Calculated properties

amorphous Ga-Zn oxide (Ga:Zn = 1:1), O atom (bonded to 3 Ga; 2.66 Å from the defect) at an O vacancy with one H 2.4 Å away (charge -1; as H on metal; the missing O was bonded to 1 Ga and 2 Zn; the metals nearest to the vacant site are Ga at 1.4 Å, Zn at 1.6 Å, Zn at 1.7 Å, Ga at 3.3 Å and Ga at 3.4 Å) by DFT (r2SCAN) (remark: not checked against measurements; a learned potential made the glass; metals trap two of the electrons; without the cell's charged background, about 0.2 eV higher per unit of positive charge; with the core hole its sign may differ) => initial-state O 1s binding-energy shift (relative to its element's mean in the defect-free film) 0.35 eV, initial-state O 1s binding-energy shift (relative to the same atom without the defect) 0.14 eV
a-InGaZnO (In:Ga:Zn = 5:1:6), O atom (bonded to 1 In and 3 Zn; 2.73 Å from the defect) at interstitial H (charge -1; as H on metal; nearest metals Zn at 1.7 Å, In at 1.9 Å, Zn at 2.2 Å, Zn at 3.3 Å and Zn at 3.3 Å) by DFT (r2SCAN) (remark: not checked against measurements; a learned potential made the glass; usually not the lowest form at this charge; without the cell's charged background, about 0.2 eV higher per unit of positive charge; with the core hole its sign may differ) => initial-state O 1s binding-energy shift (relative to its element's mean in the defect-free film) -0.08 eV, initial-state O 1s binding-energy shift (relative to the same atom without the defect) -0.49 eV
a-InGaZnO (In:Ga:Zn = 1:4:1), O atom (bonded to 1 In, 2 Ga and 1 Zn; 2.59 Å from the defect) at an O vacancy (charge 0; the missing O was bonded to 1 In, 2 Ga and 1 Zn; nearest metals Ga at 1.5 Å, Zn at 1.7 Å, Ga at 2.3 Å, In at 2.3 Å and Ga at 3.5 Å) by DFT (r2SCAN) (remark: not checked against measurements; a learned potential made the glass; with the core hole its sign may differ) => initial-state O 1s binding-energy shift (relative to its element's mean in the defect-free film) 0.48 eV, initial-state O 1s binding-energy shift (relative to the same atom without the defect) 0.00 eV
non-crystalline In-Zn oxide of metal composition In:Zn = 1:2, O atom (bonded to 2 In and 2 Zn; 2.53 Å from the defect) at an O vacancy (charge +2; the missing O was bonded to 1 In and 3 Zn; nearest metals Zn at 1.8 Å, In at 2.5 Å, Zn at 2.5 Å, Zn at 2.6 Å and In at 3.3 Å) by DFT (r2SCAN) (remark: not checked against measurements; a learned potential made the glass; includes a lasting rearrangement of the glass; without the cell's charged background, about 0.2 eV higher per unit of positive charge; with the core hole its sign may differ) => initial-state O 1s binding-energy shift (relative to its element's mean in the defect-free film) 0.45 eV, initial-state O 1s binding-energy shift (relative to the same atom without the defect) 0.08 eV
amorphous In-Ga oxide (In:Ga = 2:1), O atom (neighbours Ga at 2.11 Å (which has 6 O), In at 2.12 Å (5 O), In at 2.18 Å (5 O), In at 2.31 Å (4 O); 3.44 Å from the defect) at an O vacancy holding one H (charge -1; as H on metal; the missing O was bonded to 2 In and 1 Ga; nearest metals In at 1.6 Å, Ga at 1.8 Å, In at 2.2 Å, In at 3.5 Å and In at 3.5 Å) by DFT (r2SCAN) (remark: not checked against measurements; a learned potential made the glass; it may ionize in a larger cell; metals trap two of the electrons, and in HSE06 such forms are almost never as stable as charge +1; without the cell's charged background, about 0.2 eV higher per unit of positive charge; with the core hole its sign may differ) => initial-state O 1s binding-energy shift (relative to its element's mean in the defect-free film) -0.08 eV, initial-state O 1s binding-energy shift (relative to the same atom without the defect) 0.37 eV
amorphous In-Zn oxide (In:Zn = 2:1), O atom (bonded to 2 In and 1 Zn; to 2 In and 2 Zn without the defect; 1.69 Å from the defect) at interstitial H (charge +1; as a hydroxyl; nearest metals Zn at 2.5 Å, In at 2.6 Å, In at 2.7 Å, In at 3.1 Å and Zn at 3.1 Å) by DFT (r2SCAN) (remark: not checked against measurements; a learned potential made the glass; includes a lasting rearrangement of the glass; without the cell's charged background, about 0.2 eV higher per unit of positive charge; with the core hole its sign may differ) => initial-state O 1s binding-energy shift (relative to its element's mean in the defect-free film) -0.36 eV, initial-state O 1s binding-energy shift (relative to the same atom without the defect) -0.43 eV
amorphous In-Ga-Zn oxide (In:Ga:Zn = 2:3:1), O atom (bonded to 1 In and 2 Ga; 3.07 Å from the defect) at an O vacancy (charge +2; the missing O was bonded to 2 Ga and 1 Zn; nearest metals Zn at 2.2 Å, In at 2.5 Å, Ga at 2.7 Å, Ga at 3.0 Å and Zn at 3.2 Å) by DFT (r2SCAN) (remark: not checked against measurements; a learned potential made the glass; without the cell's charged background, about 0.2 eV higher per unit of positive charge; with the core hole its sign may differ) => initial-state O 1s binding-energy shift (relative to its element's mean in the defect-free film) -0.05 eV, initial-state O 1s binding-energy shift (relative to the same atom without the defect) 0.18 eV
amorphous In-Ga-Zn oxide (In:Ga:Zn = 3:2:1), O atom (bonded to 1 In and 2 Ga; 3.30 Å from the defect) at an O vacancy (charge 0; the missing O was bonded to 3 In and 1 Zn; nearest metals In at 1.9 Å, Zn at 1.9 Å, In at 2.1 Å, In at 3.2 Å and Zn at 3.5 Å) by DFT (r2SCAN) (remark: not checked against measurements; a learned potential made the glass; it may ionize in a larger cell; with the core hole its sign may differ) => initial-state O 1s binding-energy shift (relative to its element's mean in the defect-free film) 0.34 eV, initial-state O 1s binding-energy shift (relative to the same atom without the defect) 0.24 eV
amorphous In-Zn oxide (In:Zn = 5:1), O atom (bonded to 3 In and 1 Zn; 3.01 Å from the defect) at interstitial H (charge -1; as a hydroxyl; nearest metals In at 2.6 Å, In at 3.0 Å, In at 3.0 Å, In at 3.3 Å and In at 3.3 Å) by DFT (r2SCAN) (remark: not checked against measurements; a learned potential made the glass; the structure isn't a minimum in HSE06; it may ionize in a larger cell; metals trap two of the electrons, and in HSE06 such forms are almost never as stable as charge +1; includes a lasting rearrangement of the glass; without the cell's charged background, about 0.2 eV higher per unit of positive charge; with the core hole its sign may differ) => initial-state O 1s binding-energy shift (relative to its element's mean in the defect-free film) 0.09 eV, initial-state O 1s binding-energy shift (relative to the same atom without the defect) 0.15 eV
a-InGaZnO (In:Ga:Zn = 10:1:1), O atom (neighbours Ga at 2.06 Å (which has 4 O), In at 2.18 Å (5 O), In at 2.18 Å (6 O), In at 2.21 Å (6 O); 3.72 Å from the defect) at an O vacancy holding one H (charge -1; as H on metal; the missing O was bonded to 4 In; nearest metals In at 2.0 Å, In at 2.5 Å, In at 2.5 Å, Ga at 2.7 Å and In at 3.2 Å) by DFT (r2SCAN) (remark: not checked against measurements; a learned potential made the glass; it may ionize in a larger cell; metals trap two of the electrons, and in HSE06 such forms are almost never as stable as charge +1; includes a lasting rearrangement of the glass; without the cell's charged background, about 0.2 eV higher per unit of positive charge; with the core hole its sign may differ) => initial-state O 1s binding-energy shift (relative to its element's mean in the defect-free film) 0.55 eV, initial-state O 1s binding-energy shift (relative to the same atom without the defect) 0.56 eV
amorphous In-Ga-Zn oxide (In:Ga:Zn = 1:1:4), O atom (bonded to 4 Zn; 3.24 Å from the defect) at an O vacancy (charge 0; the missing O was bonded to 4 Zn; nearest metals Zn at 1.6 Å, Zn at 1.7 Å, Zn at 1.8 Å, Zn at 1.8 Å and Ga at 3.5 Å) by DFT (r2SCAN) (remark: not checked against measurements; a learned potential made the glass; with the core hole its sign may differ) => initial-state O 1s binding-energy shift (relative to its element's mean in the defect-free film) 0.12 eV, initial-state O 1s binding-energy shift (relative to the same atom without the defect) 0.07 eV
amorphous InGaZnO4 (a-InGaZnO4), O atom (bonded to 1 In, 2 Ga and 1 Zn; 3.13 Å from the defect) at an O vacancy holding one H (charge -1; as H on metal; the missing O was bonded to 2 Ga and 1 Zn; nearest metals Ga at 1.5 Å, Ga at 1.5 Å, Zn at 2.0 Å, Zn at 3.8 Å and In at 3.8 Å) by DFT (r2SCAN) (remark: not checked against measurements; a learned potential made the glass; metals trap two of the electrons, and in HSE06 such forms are almost never as stable as charge +1; without the cell's charged background, about 0.2 eV higher per unit of positive charge; with the core hole its sign may differ) => initial-state O 1s binding-energy shift (relative to its element's mean in the defect-free film) 0.16 eV, initial-state O 1s binding-energy shift (relative to the same atom without the defect) -0.36 eV
non-crystalline In-Zn oxide of metal composition In:Zn = 1:3, O atom (neighbours Zn at 1.93 Å (which has 4 O), Zn at 1.97 Å (4 O), In at 2.15 Å (5 O), In at 2.24 Å (6 O)), defect-free, melt-quenched sample 6 by DFT (r2SCAN) (remark: not checked against measurements; a learned potential made the glass) => initial-state O 1s binding-energy shift (relative to its element's mean in the defect-free film) 0.53 eV
amorphous In-Ga oxide (In:Ga = 1:1), O atom (bonded to 1 In and 2 Ga; 3.40 Å from the defect) at an O vacancy holding two H (charge +2; as one H on metal and a hydroxyl; the missing O was bonded to 3 Ga; nearest metals Ga at 1.9 Å, Ga at 2.0 Å, Ga at 2.4 Å, In at 3.3 Å and Ga at 3.3 Å) by DFT (r2SCAN) (remark: not checked against measurements; a learned potential made the glass; without the cell's charged background, about 0.2 eV higher per unit of positive charge; with the core hole its sign may differ) => initial-state O 1s binding-energy shift (relative to its element's mean in the defect-free film) 0.19 eV, initial-state O 1s binding-energy shift (relative to the same atom without the defect) -0.07 eV
amorphous In-Ga oxide (In:Ga = 1:2), O atom (neighbours Ga at 1.81 Å (which has 4 O), Ga at 1.85 Å (4 O), Ga at 1.91 Å (4 O)), defect-free, quenched sample 7 by DFT (r2SCAN) (remark: not checked against measurements; a learned potential made the glass) => initial-state O 1s binding-energy shift (relative to its element's mean in the defect-free film) 0.21 eV
non-crystalline Ga-Zn oxide of metal composition Ga:Zn = 5:1, O atom (bonded to 3 Ga; 3.08 Å from the defect) at interstitial H (charge +1; as a hydroxyl; nearest metals Ga at 2.4 Å, Ga at 2.4 Å, Ga at 2.8 Å, Zn at 2.9 Å and Ga at 3.0 Å) by DFT (r2SCAN) (remark: not checked against measurements; a learned potential made the glass; without the cell's charged background, about 0.2 eV higher per unit of positive charge; with the core hole its sign may differ) => initial-state O 1s binding-energy shift (relative to its element's mean in the defect-free film) 0.43 eV, initial-state O 1s binding-energy shift (relative to the same atom without the defect) 0.23 eV
a-InGaZnO (In:Ga:Zn = 1:3:6), O atom (bonded to 2 Ga and 2 Zn; 3.23 Å from the defect) at an O vacancy holding one H (charge +1; as H on metal; the missing O was bonded to 4 Zn; nearest metals Zn at 1.8 Å, Zn at 2.1 Å, Zn at 2.7 Å, Zn at 2.8 Å and Ga at 3.5 Å) by DFT (r2SCAN) (remark: not checked against measurements; a learned potential made the glass; without the cell's charged background, about 0.2 eV higher per unit of positive charge; with the core hole its sign may differ) => initial-state O 1s binding-energy shift (relative to its element's mean in the defect-free film) 0.62 eV, initial-state O 1s binding-energy shift (relative to the same atom without the defect) 0.27 eV
a-InGaZnO (In:Ga:Zn = 2:1:3), O atom (neighbours Ga at 1.82 Å (which has 4 O), Zn at 1.90 Å (4 O), In at 2.21 Å (6 O), In at 2.63 Å (6 O)), defect-free, melt-quenched sample 3 by DFT (r2SCAN) (remark: not checked against measurements; a learned potential made the glass) => initial-state O 1s binding-energy shift (relative to its element's mean in the defect-free film) 0.24 eV
amorphous In2O3, O atom (bonded to 4 In; 3.79 Å from the defect) at interstitial H (charge -1; as H on metal; nearest metals In at 2.1 Å, In at 2.2 Å, In at 2.4 Å, In at 2.5 Å and In at 3.2 Å) by DFT (r2SCAN) (remark: not checked against measurements; a learned potential made the glass; usually not the lowest form at this charge; includes a lasting rearrangement of the glass; without the cell's charged background, about 0.2 eV higher per unit of positive charge; with the core hole its sign may differ) => initial-state O 1s binding-energy shift (relative to its element's mean in the defect-free film) -0.24 eV, initial-state O 1s binding-energy shift (relative to the same atom without the defect) 0.01 eV
a-InGaZnO (In:Ga:Zn = 1:2:1), O atom (bonded to 2 Ga; 3.14 Å from the defect) at an O vacancy (charge 0; the missing O was bonded to 1 In and 2 Zn; nearest metals Zn at 1.6 Å, In at 1.6 Å, Zn at 1.9 Å, Ga at 3.4 Å and Ga at 3.6 Å) by DFT (r2SCAN) (remark: not checked against measurements; a learned potential made the glass; with the core hole its sign may differ) => initial-state O 1s binding-energy shift (relative to its element's mean in the defect-free film) 0.12 eV, initial-state O 1s binding-energy shift (relative to the same atom without the defect) -0.10 eV
amorphous In-Ga oxide (In:Ga = 1:5), O atom (bonded to 2 In and 1 Ga; to 2 In and 2 Ga without the defect; 1.83 Å from the defect) at an O vacancy (charge +2; the missing O was bonded to 1 In and 2 Ga; nearest metals Ga at 1.9 Å, In at 2.2 Å, Ga at 2.3 Å, Ga at 3.2 Å and Ga at 3.3 Å) by DFT (r2SCAN) (remark: not checked against measurements; a learned potential made the glass; without the cell's charged background, about 0.2 eV higher per unit of positive charge; with the core hole its sign may differ) => initial-state O 1s binding-energy shift (relative to its element's mean in the defect-free film) -0.19 eV, initial-state O 1s binding-energy shift (relative to the same atom without the defect) 0.10 eV
amorphous Ga-Zn oxide (Ga:Zn = 2:1), O atom (bonded to 2 Ga and 1 Zn; 1.97 Å from the defect) at interstitial H (charge +1; as a hydroxyl; nearest metals Ga at 2.4 Å, Zn at 2.4 Å, Ga at 2.6 Å, Ga at 3.1 Å and Ga at 3.3 Å) by DFT (r2SCAN) (remark: not checked against measurements; a learned potential made the glass; without the cell's charged background, about 0.2 eV higher per unit of positive charge; with the core hole its sign may differ) => initial-state O 1s binding-energy shift (relative to its element's mean in the defect-free film) 0.50 eV, initial-state O 1s binding-energy shift (relative to the same atom without the defect) 0.25 eV
a-InGaZnO (In:Ga:Zn = 3:1:1), O atom (bonded to 2 In and 1 Ga; 1.75 Å from the defect) at interstitial H (charge +1; as a hydroxyl; nearest metals In at 2.6 Å, Ga at 2.7 Å, In at 2.7 Å, In at 2.9 Å and In at 3.0 Å) by DFT (r2SCAN) (remark: not checked against measurements; a learned potential made the glass; without the cell's charged background, about 0.2 eV higher per unit of positive charge; with the core hole its sign may differ) => initial-state O 1s binding-energy shift (relative to its element's mean in the defect-free film) 0.25 eV, initial-state O 1s binding-energy shift (relative to the same atom without the defect) 0.42 eV
a-InGaZnO (In:Ga:Zn = 2:1:2), O atom (bonded to 1 In, 1 Ga and 2 Zn; 3.05 Å from the defect) at interstitial H (charge -1; as H on metal; nearest metals Zn at 1.6 Å, In at 2.1 Å, In at 2.6 Å, In at 3.0 Å and In at 3.4 Å) by DFT (r2SCAN) (remark: not checked against measurements; a learned potential made the glass; usually not the lowest form at this charge; without the cell's charged background, about 0.2 eV higher per unit of positive charge; with the core hole its sign may differ) => initial-state O 1s binding-energy shift (relative to its element's mean in the defect-free film) 0.04 eV, initial-state O 1s binding-energy shift (relative to the same atom without the defect) -0.24 eV